{"formula": "half-Heusler TiPtGe", "sg": "F-43m", "case": "+1.2% shear strain between [001] and [110]", "xc": "HSE06", "computed minimum direct energy gap [eV]": 2.546, "directional harmonic mean hole mass ⟨1/mh*⟩⁻¹ [m_e]": 0.583, "energy relative to the unstrained structure [meV atom⁻¹]": 0.741, "shear stress component [GPa]": 1.136}
{"formula": "CsRbLi4As2", "sg": "Pmm2", "xc": "r²SCAN", "computed minimum direct energy gap [eV]": 1.125}
{"formula": "Ag6AsPO8", "sg": "No. 146", "case": "-3% biaxial strain in the (10-10) plane", "xc": "AM05", "remark": "doubtful: the cells may differ in a second way, such as a distortion that only some of them made, so their differences needn't come from the stated change", "computed minimum direct energy gap [eV]": 0.212}
{"formula": "wurtzite magnesium telluride", "sg": "No. 186", "case": "+1.8% shear strain between [1-100] and [11-20]", "xc": "HSE06", "computed minimum direct energy gap [eV]": 3.273, "directional harmonic mean hole mass ⟨1/mh*⟩⁻¹ [m_e]": 0.468, "energy relative to the unstrained structure [meV atom⁻¹]": 0.436, "shear stress component [GPa]": 0.233, "expt.": "unstrained MgTe (β, wurtzite, P63mc): band gap 3.49 eV (direct)"}
{"formula": "Sr2SeI2", "sg": "No. 166", "case": "on the lattice of Sr2TeI2", "xc": "DD-RSH-CAM", "computed minimum direct energy gap [eV]": 5.230}
{"formula": "ordered LiSn0.5Ge0.5Se2", "sg": "No. 121", "xc": "evGW@r2SCAN", "computed minimum direct energy gap [eV]": 2.215}
{"formula": "C12H24N2S2", "sg": "No. 2", "xc": "GW (G0W0@r2SCAN)", "computed minimum direct energy gap [eV]": 4.673}
{"formula": "C8H6Te2", "sg": "No. 14", "case": "at 1 GPa", "xc": "PBE0-1/3", "computed minimum direct energy gap [eV]": 3.755}